DFT results

Calculations on Ca2Lu2S5 in Amm2 with r2SCAN+rVV10 yield a formation energy of -2.4 eV per atom. Calculations on HgC4F6 in P-1 with r2SCAN+D4 yield an E_latt of 80.9 kJ/mol.